Simulation summary

O vacancy near the monoclinic-HfO₂(001)/amorphous-SiO₂ interface, 0.6 Å from interface 1 on the amorphous SiO₂ side by HSE06 (remark: one site in one model; one charge is only metastable; this method missed its lab check) → transition level above valence band of monoclinic HfO2 (-1/-2) 5.95 eV